Calculated properties

compound & symmetry & system & functional & remark & result \\
\hline
gaseous WCl5(NHMe2)⁻ & - & triplet, anion of: pentachloro(dimethylamine)tungsten & r²SCAN-D4//ωB97X-D3(BJ) & the singlet is spin-contaminated, so the true gap is probably about twice this & electronic energy of the singlet relative to the triplet 0.33 eV \\
copper at the Σ5 (001) twist grain boundary in face-centered cubic iridium & - & most stable site, one solute atom per 0.74 nm² & r2SCAN & - & shortest Cu-Ir distance from the solute 2.75 Å; Bader charge of the Cu solute 0.40 e; Voronoi volume of the Cu solute 15.9 Å³ \\
wurtzite AlN co-doped with Sr (12.5% of cation sites) and Zr (12.5% of cation sites) & - & stress-free, one quasi-random Al36Sr6Zr6N48 cell & r²SCAN+rVV10 & - & mean Born effective charge of N (perpendicular to c) -2.73 e; mean Born effective charge of N (along c) -2.84 e \\
Mo(110) with adsorbed cyclo-C(CH3)CH2CH2CH2CH2CH2 & - & - & rev-vdW-DF2 & - & shortest bond from adsorbate C to surface Mo 2.35 Å; shortest bond from adsorbate H to surface Mo 1.98 Å; longest C-H bond length within the adsorbate 1.19 Å; longest C-C bond length within the adsorbate 1.54 Å \\
4-layer stack of MoSi2N4 in AbBcBbA BcCaCcB CaAbAaC AbBcBbA stacking & - & sites lettered from the bottom, anions in capitals & r²SCAN+rVV10 & not checked against measurements & valence band maximum relative to the vacuum above (at Γ) -5.061 eV; share of the valence band maximum on layer 1 from the bottom 89 %; share of the valence band maximum on layer 2 from the bottom 11 %; share of the valence band maximum on layer 3 from the bottom 0.00 %; share of the valence band maximum on layer 4 from the bottom 0.00 %; conduction band minimum relative to the vacuum above (at K) -3.560 eV \\
amorphous In-Ga-Zn-O (In:Ga:Zn = 5:1:3) & - & In atom (with a share of the trapped electrons; neighbours O at 2.09, 2.12 and 2.24 Å; nearest metal In at 2.98 Å; 1.62 Å from the defect) at an O vacancy (charge 0; the missing O was bonded to 2 In, 1 Ga and 1 Zn; nearest metals In at 1.6 Å, In at 2.0 Å, Zn at 2.5 Å, Ga at 2.8 Å and Zn at 3.6 Å) & r2SCAN & a learned potential made the glass & gain of s electrons in the atom's sphere (relative to the same atom without the defect) 0.15 \\
dissociative ionization of gaseous RhBr(CO)3 by electron impact to give RhBr(CO)2 + CO⁺ + 2 e⁻ & - & - & CCSD(T)//ωB97X-D3(BJ) & not checked against measurements & thermochemical threshold energy at 0 K 15.37 eV \\
(010) 180° DW in polar Pca21-phase HfO2 & - & with the tetragonal pattern reversed and the polar layers in register, which is locally Pbca, at +2% biaxial strain across the polar axis & r2SCAN & not checked against measurements & wall energy 27.7 mJ/m²; barrier for the whole wall to move one step (with oxygen crossing the cation plane) 268.9 mJ/m²; change in polarization across the wall (with oxygen crossing the cation plane) 145.9 μC/cm² \\
gas-phase reaction Y(iPr)3 → YH(iPr)2 + propene & - & - & ωB97M(2)//PBE0-D3(BJ) & not checked against measurements & reaction enthalpy at 298 K 96.8 kJ/mol \\
oxygen vacancy in amorphous In–Ga–Zn–O (In:Ga:Zn = 4:1:1) & - & mean over samples & HSE06 & a learned potential made the glass; not checked against measurements; the RPA puts such levels lower in energy; some of its traps are shallow in r2SCAN, and may ionise in a larger cell & transition level below conduction band (+2/0, between each charge's most stable site) -0.48 eV \\
gas-phase reaction Al(SH)3 → Al(SH)2 + SH & - & - & a collision-limit estimate on ωB97M-V//PBE0-D3(BJ) & not checked against measurements & log10 of an upper bound on the high-pressure rate constant in s⁻¹ (200 °C) -25.6; log10 of an upper bound on the high-pressure rate constant in s⁻¹ (300 °C) -18.0; log10 of an upper bound on the high-pressure rate constant in s⁻¹ (400 °C) -12.7 \\
SiH2Cl2 adsorbed on bare β-Mo2N(001) & - & coverage 0.69 per nm², intact & r²SCAN+rVV10 & the surface is metastable, as it has a lower form; at best metastable, as a reacted form is lower in r2SCAN+rVV10 & deformation energy of the surface 0.31 eV; deformation energy of the adsorbate 2.29 eV; interaction energy of the deformed adsorbate and surface -4.30 eV; nonlocal dispersion term of the adsorption energy -0.48 eV; zero-point energy change on adsorption 0.01 eV; highest harmonic wavenumber of the adsorbate 1596 cm-1 \\
Al(CH3)2Cl* + TaCl5* → Al(CH3)2Cl2* + TaCl4* on Al3Ta(110) (Al termination) & - & - & harmonic transition-state theory on optB88-vdW//rev-vdW-DF2 & the same calculation in rev-vdW-DF2 missed its lab check on barriers; further bonds break past the saddle & log10 of the forward rate constant in s⁻¹ (200 °C, per site at unit coverages) 7.7; log10 of the forward rate constant in s⁻¹ (300 °C, per site at unit coverages) 8.7; log10 of the forward rate constant in s⁻¹ (400 °C, per site at unit coverages) 9.3 \\
In-doped monoclinic HfO2 (P21/c) with In on 6.25% of cation sites and charge-compensating vacancies on 1.56% of O sites & - & clamped to the polar phase's (111) plane at -2% biaxial strain, in its own lowest orientation, one quasi-random Hf30In2O63 cell & r2SCAN & not checked against measurements; the monoclinic phase is strongly distorted & mean static permittivity (at fixed strain) 20.5; static permittivity normal to the film (at fixed strain, with its long axis at about 55° to the film's normal, its twofold axis at about 55° to the film's normal and the normal within its acute angle) 20.1; mean optical permittivity 4.51; lowest principal static permittivity (at fixed strain) 14.6; middle principal static permittivity (at fixed strain) 20.3; highest principal static permittivity (at fixed strain) 26.4 \\
short-circuited TiN(111)/Hf0.5Zr0.5O2(001)/TiN(111) capacitor with a polar Pca2_1 film and Ti-terminated electrodes & - & 8 cation planes thick, ordered alloy, rock-salt TiN strained to fit the film, abrupt single-domain model, polarization counted from cubic fluorite, with 1 O added for each outermost cation at its top interface, polarized away from the top interface & spin-polarized r²SCAN+rVV10 on geometries relaxed without spin & the same calculation in HSE06 missed its lab check; the film became distorted at an interface & electron barrier (interface that the polarization points away from) 1.46 eV; electron barrier (interface that the polarization points toward) 0.44 eV; hole barrier (interface that the polarization points away from) 3.10 eV; hole barrier (interface that the polarization points toward) 4.11 eV \\
an isolated pair of neutral O and I atoms & - & lowest electronic state found, the interaction energy over the bare nuclei's repulsion & scalar-relativistic r²SCAN & not checked against measurements & screening function (0.5 Å apart) 0.0700; screening function (0.6 Å apart) 0.0475; screening function (0.7 Å apart) 0.0334; screening function (0.8 Å apart) 0.0240; screening function (0.9 Å apart) 0.0171; screening function (1 Å apart) 0.0116 \\
one Ta atom on free-standing monolayer 1H-MoS2 with one S vacancy in the upper face & - & where it lands from below & r²SCAN+rVV10 & this method missed its lab check & height above the sheet's mid-plane -1.70 Å \\
gas-phase reaction Ti(C5Me5)Et3 → Ti(C5Me5)HEt2 + C2H4 & - & - & ωB97M-V//PBE0-D3(BJ) & not checked against measurements & reaction enthalpy at 298 K 107.3 kJ/mol; Gibbs energy of reaction at 298 K and 1 bar 68 kJ/mol; Gibbs energy of reaction at 500 K and 1 bar 39 kJ/mol; Gibbs energy of reaction at 700 K and 1 bar 10 kJ/mol \\
chromium at the coincidence-lattice interface of copper (111) with the aluminum-terminated (0001) face of α-phase Al2O3 & - & one solute atom per 0.72 nm², matched at 13:4 surface cells, rotated by 13.9°, Al2O3 strained by -4.2% and -4.2% & r2SCAN & not checked against measurements; an idealized interface, with no sites tried inside the Al2O3; the cell's two interfaces act on each other across the thin layer; the fracture surfaces are metastable & free-surface segregation energy from a substitutional site in bulk Cu (negative if bound) (solute on the Cu fracture surface) -0.23 eV \\
W(110)/amorphous Al2O3/W(110) with an excess of 6.2 O atoms nm⁻² & - & W atom (bonded to 1 O at 2.11 Å and 10 W at 2.63 to 3.19 Å; in the electrode's outer plane) in a stack & r²SCAN ΔSCF & atoms' shifts narrowly missed their lab check; one small model of the interface; the stack has a lower, rebuilt form & core-level W 4f7/2 binding energy (from the Fermi level, calibrated to one measured line) 31.17 eV; core-level W 4f binding-energy shift (relative to the mean line inside the electrode) 0.06 eV \\
Al(N(CH3)2)(Me-amd) adsorbed on Al/Rh-terminated RhAl(110) & - & Me-amd: N,N'-dimethylacetamidinate & rev-vdW-DF2 & - & shortest bond from adsorbate Al to surface Rh 2.44 Å; shortest bond from adsorbate Al to surface Al 2.81 Å; shortest bond from adsorbate N to surface Al 2.06 Å; Al-N bond length within the adsorbate 1.94 Å; longest C-N bond length within the adsorbate 1.48 Å; Al-C bond length within the adsorbate 2.35 Å \\
4H-SiC & P63mc & vacancy of Si next to a vacancy of Si, on the quasi-cubic site of Si and the quasi-cubic site of Si, net spin 2 μB at charge 0 and 3 μB at charge -1 & HISS & the same atoms are lower as another defect; the spin is unsure; may be a broken-symmetry spin state; this method missed its lab check & transition level above valence band (0/-1) 2.11 eV; transition level below conduction band (0/-1) 1.57 eV \\
reaction of Ti(N(CH3)2)2Cl2* with AlI2* to give Ti(N(CH3)2)2Cl* and AlClI2* on Al-terminated γ-TiAl(110) & - & - & harmonic transition-state theory on rev-vdW-DF2 & this method missed its lab check on barriers; a lower minimum lies just before the saddle & log10 of the forward rate constant in s⁻¹ (200 °C, per site at unit coverages) 8.8; log10 of the forward rate constant in s⁻¹ (300 °C, per site at unit coverages) 9.6; log10 of the forward rate constant in s⁻¹ (400 °C, per site at unit coverages) 10.1 \\
As-doped 2H-WSe2 (P63/mmc) with 1% of Se sites substituted (3.2×10²⁰ cm⁻³) & - & bulk layered crystal, periodic array of neutral dopants, at the undoped r2SCAN+rVV10 lattice, site symmetry 3m & r²SCAN+rVV10 & not checked against measurements & mean nearest-neighbor distance of As 2.542 Å; displacement of As from the lattice site 0.04 Å; mean nearest-neighbor distance of the replaced atom in the undoped host 2.533 Å \\